Simulation summary

V3B4 [Immm], (100) facet, 5.9-Å-thick slab | GGA-PBEsol | density of electronic states g(E) within roughly 0.2 eV on either side of the Fermi level 0.525 states/eV per atom